DFT results

r²SCAN+rVV10 predicts that C19H12O2S2 in C2/c has a mean electron effective mass of 3.50 electron masses. DFT-r2SCAN predicts that Y<sub>2</sub>H<sub>2</sub>TeSe in P-3m1 has a mean electron effective mass of 0.51 electron masses. r²SCAN+rVV10 predicts that BaAgP in P2<sub>1</sub>3 has a mean electron effective mass of 0.61 electron masses. DFT-r2SCAN gives Cs2PuO2(OH)2 in P-1 a mean electron effective mass of 9.00 electron masses. r²SCAN+U gives FePaAsO<sub>5</sub> in C2/c a mean electron effective mass of 36.00 electron masses. DFT-r2SCAN gives K3Gd(BO3)2 in Pnnm a mean electron effective mass of 0.57 electron masses. r²SCAN+rVV10 predicts that BiInAl<sub>2</sub>Se<sub>6</sub> in C2/c has a mean electron effective mass of 0.88 electron masses. r²SCAN+rVV10 predicts that indium oxybromide in Pmmn has a mean electron effective mass of 0.29 electron masses. DFT-r2SCAN gives LaSbS3 in Pnma a mean electron effective mass of 0.64 electron masses. r²SCAN+rVV10 gives K3Sc3US8 in R-3m a mean electron effective mass of 8.60 electron masses. r²SCAN+U gives K2CeYO4 in P2/m a mean electron effective mass of 0.80 electron masses. r²SCAN+rVV10 predicts that C<sub>16</sub>H<sub>8</sub>F<sub>6</sub>O<sub>6</sub>S<sub>2</sub> in P-1 has a mean electron effective mass of 2.80 electron masses. r²SCAN+rVV10 gives RbAuH2F8 in C2/m a mean electron effective mass of 8.40 electron masses. DFT-r2SCAN gives Ba<sub>3</sub>Ca<sub>2</sub>Si<sub>2</sub>N<sub>6</sub> in C2/c a mean electron effective mass of 0.62 electron masses. r²SCAN+rVV10 gives Ba4WN4Cl2 in P21/m a mean electron effective mass of 0.79 electron masses. DFT-r2SCAN predicts that Yb2(CN2)3 in R-3c has a mean electron effective mass of 28.00 electron masses.